Relaxed structures from a DFT study of these cases:
- Rh in place of one Si atom 0.6 Å below the Ni-terminated δ-Ni2Si(100) surface; axes b < a < c
- Rh in place of one Si atom 3.1 Å below the Ni-terminated δ-Ni2Si(100) surface; axes b < a < c
- Rh in place of one Si atom 3.5 Å below the Ni-terminated δ-Ni2Si(100) surface; axes b < a < c

They can include metastable forms, forms that only their symmetry keeps from distorting, and reference structures, such as a clean host or a free molecule. Many lattices were held, and may come from another functional. Learned potentials proposed many of the starting structures, and made any amorphous part.

A slab (40 Ni, 1 Rh and 19 Si atoms), relaxed in rev-vdW-DF2 with the first 24 atoms held:
60
Lattice="7.9554 0 0 -3.4654 6.5672 0 0 0 25.6" pbc="T T F"
Ni 0.833 1.489 5.5
Ni -0.9 4.773 5.5
Ni 3.056 2.662 6.145
Ni 1.323 5.945 6.145
Si 6.811 0.446 6.372
Si 5.078 3.729 6.372
Si 2.833 0.446 6.732
Si 1.101 3.729 6.732
Ni -0.922 2.662 6.958
Ni -2.655 5.945 6.958
Ni 4.811 1.489 7.603
Ni 3.078 4.773 7.603
Ni 1.412 1.794 8.006
Ni -0.321 5.078 8.006
Ni 7.145 0.622 8.652
Ni 5.412 3.905 8.652
Si 3.39 2.838 8.878
Si 1.657 6.122 8.878
Si -0.588 2.838 9.238
Si -2.321 6.122 9.238
Ni 3.167 0.622 9.464
Ni 1.434 3.905 9.464
Ni 5.39 1.794 10.109
Ni 3.657 5.078 10.109
Ni 0.855 1.5 10.527
Ni -0.866 4.79 10.528
Ni 1.34 5.953 11.101
Ni 3.082 2.674 11.188
Si 5.109 3.745 11.287
Si 6.823 0.451 11.379
Si 2.863 0.449 11.763
Si 1.122 3.749 11.762
Ni -0.887 2.67 11.966
Ni -2.627 5.968 11.966
Ni 4.851 1.398 12.619
Ni 3.027 4.854 12.619
Ni 1.411 1.792 13.047
Ni -0.221 5.129 13.064
Ni 5.495 3.948 13.461
Ni 7.167 0.631 13.635
Si 3.403 2.843 13.799
Si 1.765 6.177 14.212
Si -0.591 2.824 14.297
Si -2.333 6.123 14.297
Ni 3.169 0.629 14.522
Ni 1.443 3.9 14.522
Ni 5.268 2.101 15.026
Ni 3.843 4.801 15.027
Ni -0.973 4.731 15.531
Ni 0.881 1.512 15.593
Ni 3.01 2.635 16.125
Rh 6.634 0.35 16.212
Ni 1.013 5.779 16.327
Ni -0.985 2.653 16.792
Ni -2.695 5.894 16.792
Si 2.689 0.498 16.867
Si 1.064 3.577 16.866
Si 4.958 3.663 16.873
Ni 4.746 1.425 17.365
Ni 2.99 4.751 17.365

A slab (40 Ni, 1 Rh and 19 Si atoms), relaxed in rev-vdW-DF2 with the first 24 atoms held:
60
Lattice="7.9554 0 0 -3.4654 6.5672 0 0 0 25.6" pbc="T T F"
Ni 0.833 1.489 5.5
Ni -0.9 4.773 5.5
Ni 3.056 2.662 6.145
Ni 1.323 5.945 6.145
Si 6.811 0.446 6.372
Si 5.078 3.729 6.372
Si 2.833 0.446 6.732
Si 1.101 3.729 6.732
Ni -0.922 2.662 6.958
Ni -2.655 5.945 6.958
Ni 4.811 1.489 7.603
Ni 3.078 4.773 7.603
Ni 1.412 1.794 8.006
Ni -0.321 5.078 8.006
Ni 7.145 0.622 8.652
Ni 5.412 3.905 8.652
Si 3.39 2.838 8.878
Si 1.657 6.122 8.878
Si -0.588 2.838 9.238
Si -2.321 6.122 9.238
Ni 3.167 0.622 9.464
Ni 1.434 3.905 9.464
Ni 5.39 1.794 10.109
Ni 3.657 5.078 10.109
Ni 0.875 1.5 10.506
Ni -0.868 4.801 10.506
Ni 3.079 2.655 11.156
Ni 1.331 5.968 11.156
Si 6.84 0.45 11.34
Si 5.099 3.75 11.339
Si 2.855 0.457 11.837
Si 1.132 3.745 11.764
Ni -0.888 2.679 11.882
Ni -2.629 5.959 11.959
Ni 4.905 1.538 12.587
Ni 3.091 4.78 12.573
Ni 1.373 1.805 13.05
Ni -0.333 5.04 13.049
Ni 7.12 0.589 13.579
Ni 5.373 3.905 13.578
Si 3.393 2.893 13.902
Si 1.703 6.092 13.902
Si -0.673 2.793 14.145
Ni 3.309 0.697 14.3
Ni 1.307 3.838 14.483
Rh -2.268 6.15 14.516
Ni 3.486 4.988 15.054
Ni 5.447 1.827 15.171
Ni 0.286 1.522 15.825
Ni -1.183 4.303 15.825
Ni 2.699 2.49 16.046
Ni 0.978 5.749 16.046
Si 2.439 0.239 16.486
Si 6.397 0.261 16.847
Si 4.691 3.493 16.848
Si 0.77 3.556 16.844
Ni -3.011 5.759 16.903
Ni 4.375 1.26 17.347
Ni -1.287 2.47 17.404
Ni 2.725 4.588 17.379

A slab (40 Ni, 1 Rh and 19 Si atoms), relaxed in rev-vdW-DF2 with the first 24 atoms held:
60
Lattice="7.9554 0 0 -3.4654 6.5672 0 0 0 25.6" pbc="T T F"
Ni 0.833 1.489 5.5
Ni -0.9 4.773 5.5
Ni 3.056 2.662 6.145
Ni 1.323 5.945 6.145
Si 6.811 0.446 6.372
Si 5.078 3.729 6.372
Si 2.833 0.446 6.732
Si 1.101 3.729 6.732
Ni -0.922 2.662 6.958
Ni -2.655 5.945 6.958
Ni 4.811 1.489 7.603
Ni 3.078 4.773 7.603
Ni 1.412 1.794 8.006
Ni -0.321 5.078 8.006
Ni 7.145 0.622 8.652
Ni 5.412 3.905 8.652
Si 3.39 2.838 8.878
Si 1.657 6.122 8.878
Si -0.588 2.838 9.238
Si -2.321 6.122 9.238
Ni 3.167 0.622 9.464
Ni 1.434 3.905 9.464
Ni 5.39 1.794 10.109
Ni 3.657 5.078 10.109
Ni 0.733 1.436 10.565
Ni -0.92 4.762 10.551
Ni 2.97 2.617 11.045
Ni 1.304 5.935 11.11
Si 5.084 3.733 11.371
Si 6.71 0.393 11.663
Si 2.85 0.425 11.804
Si 1.093 3.755 11.804
Ni -0.915 2.644 12.073
Ni -2.666 5.961 12.073
Ni 4.682 1.712 12.536
Ni 3.189 4.541 12.536
Ni 1.45 1.815 13.04
Ni -0.433 5.02 13.068
Rh 1.723 6.157 13.643
Ni 5.415 3.908 13.674
Ni 7.312 0.71 13.873
Si 3.394 2.841 14.056
Si -0.605 2.889 14.394
Si -2.286 6.08 14.395
Ni 3.143 0.622 14.54
Ni 1.42 3.885 14.54
Ni 5.36 1.833 15.071
Ni 3.671 5.033 15.071
Ni 0.987 1.571 15.642
Ni -0.762 4.845 15.647
Ni 1.368 5.969 16.072
Ni 3.08 2.675 16.267
Si 6.821 0.451 16.614
Ni -0.893 2.696 16.783
Ni -2.61 5.949 16.783
Si 2.906 0.438 16.861
Si 5.038 3.708 16.9
Si 1.136 3.794 16.861
Ni 4.89 1.447 17.45
Ni 3.088 4.861 17.45
